According to r²SCAN+SOC, neutral antisite Mo on the Nb sublattice (MoNb) in ordered NbW0.5Mo0.5 (space group P4/mmm) (simulation box of 32 atoms) has a density of electronic states g(E) within roughly 0.4 eV on either side of the Fermi level of 0.619 states/eV per atom. According to DD-RSH-CAM, BeAg2SiSe4 (space group I-4) has a median ħω of optical transitions of 6.510 eV. According to r²SCAN+SOC, Ta3W2Mo (space group Cmmm) has a density of electronic states g(E) within roughly 0.4 eV on either side of the Fermi level of 0.737 states/eV per atom. According to HSE06 hybrid DFT, a (100)-oriented surface of vanadium aluminum oxide (VAlO3) (space group P2_1/m) (4.9 Å slab) (remark: not the ground state) has a surface energy γ of 1.51 J m-2. According to r²SCAN+rVV10, N incorporated on the S sublattice (NS) (site 2 of 6) in Mo3SnS6Se2 (space group P3m1) (1/18 substitution) has a unit cell dimension a of 3.301 Å, a unit-cell parameter c of 24.77 Å, a ⟨d⟩ from the doped site to its 3 NNs of 2.025 Å and a relative variation of the volume per atom of -1.377 %. According to optPBE-vdW, neutral O in an interstitial position (O_{i}) in tin germanide (SnGe11) (space group Pm) (24-atom cell, Sn-rich growth conditions) (remark: doubtful: it includes the strain energy of another functional's geometry) has a formation enthalpy of -1.52 eV. According to HSE06 hybrid DFT, a (110)-oriented surface of V4Cr5 intermetallic (space group I4/mmm) (6.1 Å slab) (remark: doubtful: it includes the strain energy of another functional's geometry) has a surface energy γ of 3.31 J m-2. At the MACE-MPA-0 (machine-learned potential) level, a (11-20)-oriented surface of SrIrZnSn intermetallic (space group R3m) (6.6 Å slab) shows a surface energy γ of 0.78 J m-2. According to DFT (PBEsol), a (11-20)-oriented surface of anti-CdCl2-type diyttrium carbide (8.9 Å slab) has a surface energy γ of 1.41 J m-2. At the r2SCAN meta-GGA level, a (0001)-oriented surface of TaMo6 intermetallic (space group R-3m) (6.4 Å slab) shows a mean nearest-neighbour distance of 2.636 Å, a slab thickness between the outermost nuclei of 5.128 Å and a separation of the closest pair of atoms of 2.564 Å. According to TPSS, a (100)-oriented surface of RbAu2AsS4 (space group I222) (9.3 Å slab) has an ionization potential (IP) of 5.49 eV. According to TM, a (010)-oriented surface of scandium hafnium zirconium nitride (Sc3Hf2ZrN6) (space group C2/m) (14.3 Å slab) (remark: doubtful: it includes the strain energy of another functional's geometry) has a surface energy γ of 3.30 J m-2. At the r²SCAN+D3(BJ) level, Br incorporated on the I sublattice (BrI) (next to 1 Bi, 4 I, 4 O and 4 Y) in a sheet of YBiO2I2 (1/8 substitution) (remark: doubtful) shows an electron affinity (EA) of 4.12 eV. At the HSE12s level, a (10-11)-oriented surface of VMo6 intermetallic (space group R-3m) (11.2 Å slab) shows a WF of 3.94 eV. At the PET-MAD-S 1.6 (machine-learned potential) level, a neutral Si-site vacancy (VSi) (site 4 of 5) in Ge7Si5 (space group Pm) (24-atom cell, Ge-rich growth conditions) shows a formation enthalpy of 2.80 eV. According to LAK, a neutral O-site vacancy (VO) (next to 1 Al) in cadmium aluminum tin oxide (CdAl2SnO6) (space group P-3m1) (30-atom cell, chemical potentials of the pure elements) (remark: doubtful: it includes the strain energy of another functional's geometry) has a formation enthalpy of 3.10 eV.